Simulation summary

PBE predicts that a (0001)-oriented film of Ag (approximately 7 Å thick, with Ni on the outermost Ag sites) has an electron work function of 4.71 eV.

r2SCAN gives the (010) PdNiSi2 surface (space group Pmc21) (5.8 Å slab) an electron work function of 4.27 eV.

PBEsol gives the (100) InBi surface (space group P4/nmm) (12.2 Å slab) an electron work function of 4.05 eV.

PBEsol predicts that a P substitutional on Se in a sheet of FeSe (P doping level: 25%) (remark: doubtful) has an electron work function of 4.55 eV.

LDA predicts that the (11-20) PbGe surface (space group R-3m) (3.4 Å slab) has an electron work function of 4.41 eV.

PBEsol gives the (001) surface of rock-salt HfN (space group Fm-3m) (6.8 Å film) an electron work function of 2.33 eV. As measured, HfN (Fm-3m) has a work function of 3.7 eV.

PBE+D3(BJ) gives an ultrathin sheet of 1T-TiSe2 (space group P-3m1) (3L) an electron work function of 5.34 eV.

PBE gives the (010) β-WP2 surface (11.2 Å slab) an electron work function of 4.90 eV.

r2SCAN gives the (010) TiNbO4 surface (space group Cmmm) (6.7 Å slab) an electron work function of 4.04 eV.

r²SCAN+D3(BJ)-ATM gives the (001) ordered Hf0.5Ti0.5N surface (space group Pmmn) (10.5 Å slab) an electron work function of 3.91 eV.

PBE predicts that the (0001) D019 Ti3Sn surface (space group P63/mmc) (9.4 Å slab) has an electron work function of 4.31 eV.

PBEsol predicts that the (010) Fe3Co surface (space group Immm) (5.9 Å slab) has an electron work function of 4.94 eV.